Simulation summary

According to hybrid DFT (HSE06), wurtzite Al0.67Sc0.33N with Hf on 2.08% of the cation sites and C on 2.08% of the anion sites (fully relaxed, single Al31Sc16HfCN47 SQS) (remark: this method missed its lab check) has a calculated energy band gap (counting any defect levels) of 3.88 eV.

According to DFT (r2SCAN), an O atom (bonded to 2 In and 1 Ga; 3.55 Å from the defect) at interstitial H (charge -1; as a hydroxyl; nearest metals In at 2.6 Å, In at 2.8 Å, In at 2.9 Å, Ga at 3.0 Å and In at 3.1 Å) in amorphous In-Ga-Zn-O (In:Ga:Zn = 2:2:1) (remark: such values missed their lab check; a learned potential made the glass; the structure isn't a minimum in HSE06; metals trap two of the electrons, and in HSE06 such forms are almost never as stable as charge +1; includes a lasting rearrangement of the glass) has a ¹⁷O quadrupolar coupling constant C_Q of 6.16 MHz and a η (EFG) of 0.36.

At the r2SCAN+rVV10 level, one Xe atom in organosilica glass (SiCOH) with Si:CH3 = 3:2 (model composition Si27C18O45H54) (guest at the saddle point, in the migration bottleneck of one glass model, centred 1.86 Å from the nearest atom before gas insertion, tightest contact Xe to H 3.00 Å) (remark: the glass is a bond-switching model; one of the path's saddles is unconfirmed, so the barrier may be too low; a lower path may be missing) shows a guest harm. vib. freq. (highest, glass fixed) of 70 1/cm and a 2nd highest harmonic frequency from the guest-only partial Hessian of 60 1/cm.

At the DFT (r2SCAN) level, wurtzite-structure GaN with 16.7% of its cation sites occupied by B (fully relaxed, one Ga40B8N48 SQS, lowest unconstrained polarization switching pathway found for 48 f.u.) (remark: not checked against measurements) shows an energy barrier to polarisation reversal, ΔEb of 105.7 meV per formula unit.

According to ωB97X-D3(BJ), gaseous NbF4Cl (name: chlorotetrafluoroniobium) has a charge on the Nb atom from Hirshfeld population analysis (HPA) of 1.06 e, a minimum Hirshfeld charge on a single F atom of -0.25 e, a most positive stockholder (Hirshfeld) charge of any F atom of -0.22 e and a charge on the Cl atom from Hirshfeld population analysis (HPA) of -0.12 e.

According to rev-vdW-DF2, the reaction HfCl3* → HfCl2* + Cl* on Si-terminated HfSi(210) (axes b < c < a) (remark: this method puts whole depositions too far uphill) has an energy change of the surface reaction, each species adsorbed on its own of 0.56 eV.

At the LAK level, Ti2AlC MAX phase (space group P6_3/mmc) (geometry optimized at the r²SCAN level) shows a Sharvin conductance per unit area through the (0001) plane of 0.187 ×10¹⁵ S/m², a Sharvin conductance per unit area through the (10-10) plane of 0.547 ×10¹⁵ S/m², a Sharvin conductance per unit area through the (11-20) plane of 0.526 ×10¹⁵ S/m² and a Sharvin conductance per unit area through the (10-11) plane of 0.543 ×10¹⁵ S/m².

At the r2SCAN+rVV10 level, an MFM capacitor at V = 0 (film: Pca21 Hf0.5Zr0.5O2 (001), both electrodes: Nb (110)) (8 cation layers, ordered cation arrangement, mismatch taken up by straining the bcc Nb, abrupt interfaces, no domain walls, P = 0 taken at cubic fluorite) (remark: this method missed its lab check; includes any change in the interface's bonding) shows a switching-induced shift of the electron injection barrier (P away from minus toward the electrode) of 0.23 eV, a ferroelectric modulation of the electron barrier height after scaling to a thick film (polarisation away from minus towards the electrode) of 0.24 eV and an effective interfacial screening length of 0.019 Å.

According to DFT-PBEsol, rutile TiO2 with 1 Ti replaced by Mg and 2 interstitial hydrogen in a supercell of 8 formula units (energetically preferred among the configurations studied, no residual stress, space group No. 8 (Cm), a ≤ b (ideal rutile host axes), monodomain at 0 K with strain held fixed) (remark: the same calculation in r2SCAN+rVV10 missed its lab check; undoped rutile TiO2 comes out much too soft) has a large-signal permittivity along c over ±1 MV/cm of 101, an induced polarization along c at 1 MV/cm of 8.87 μC cm⁻² and a Wst (1 MV/cm, E ∥ c) of 4.39 J/cm³.

At the transition-state theory on CCSD(T)//PBE0-D3(BJ) level, the gas-phase reaction BH2(OEt) → BH2(OH) + C2H4 (remark: not checked against measurements) shows a log10[k∞(200 °C)/s⁻¹] of -16.5, a log10[k∞(300 °C)/s⁻¹] of -11.2 and a log10[k∞(400 °C)/s⁻¹] of -7.5.

According to LAK on r2SCAN geometries, an O atom (bonded to 2 In and 1 Ga; to 3 In and 1 Ga without the defect; 2.06 Å from the defect) at an O vacancy (charge +2; the missing O was bonded to 1 In and 2 Ga; nearest metals In at 2.1 Å, Ga at 2.2 Å, Ga at 2.3 Å, Ga at 2.7 Å and Ga at 3.2 Å) in amorphous In-Ga oxide (In:Ga = 1:1) (remark: such values missed their lab check; a learned potential made the glass; includes a lasting rearrangement of the glass) has a ¹⁷O quadrupolar coupling constant C_Q of -3.17 MHz.

At the optB88-vdW//rev-vdW-DF2 level, AlH(CH3)2Cl(a) → AlH(CH3)Cl(a) + CH3(a) at the Al-terminated Al3Ti(110) surface (remark: this method puts whole depositions too far uphill) shows an energy change of the surface reaction, each species adsorbed on its own of -0.10 eV.